Simulation summary

Compound & System & Method & Remark & Thermochemical threshold energy at 0 K [eV] \\
\hline
the gas-phase ion-pair formation e⁻ + InBr3(thf) → InBr2(thf)⁺ + Br⁻ + e⁻ & thf: tetrahydrofuran & B2GP-PLYP-D3(BJ)//ωB97X-D3(BJ) & not checked against measurements & 6.76 \\